The reaction PH2C(CH3)3(g) → PHC(CH3)3* + H* (dissociative adsorption) at the two atoms of one dimer (bare As and bare As) on clean InAs(001) with the β2(2×4) reconstruction (at a top dimer, A_cell = 2.96 nm²) was studied in RPBE//r2SCAN+rVV10 (remark: r2SCAN+rVV10 missed its lab check on barriers; the adsorbed state is at another site), where its E_a (relative to the adsorbed state) equals 1.67 eV.
Within HSE06, C on O's site with added H near the interface of amorphous SiO2 on amorphous InGaZnO4 (model 2) (1.7 Å into the amorphous SiO2 from interface 1) (remark: one site in one model; includes a wider rearrangement of the stack; an unsure charge correction; the passivant doesn't stay bonded at the defect; a nearby site is lower; a lower state of another sort isn't counted; not checked against measurements) is found to have a reaction energy of passivation with H₂ as the atomic reservoir, E_F at midgap of amorphous InGaZnO₄ (negative if exothermic) of -0.64 eV.
Within RPBE//rev-vdW-DF2, the reaction MoO2(acac)2(g) + 1/2 CH3OH(g) → Mo(s) + 13/2 CO(g) + 4 CH4(g) (acac: acetylacetonate) (remark: this method missed its lab check, putting depositions too far uphill) is found to have an electronic energy change of the reaction, ΔE of 4.76 eV, a ΔG at 200 °C with each gas at 1 bar of -2.43 eV, a ΔG at 300 °C with each gas at 1 bar of -3.77 eV and a ΔG at 400 °C with each gas at 1 bar of -5.10 eV.
gaseous GeH3(SMe) (name: (methanethiolato)germane) was studied in binary-encounter-Bethe (BEB) theory on Hartree-Fock orbitals with an ωB97M-V threshold (remark: this method missed its lab check), where its maximum total electron ionization cross section σ_max equals 11.2 Å².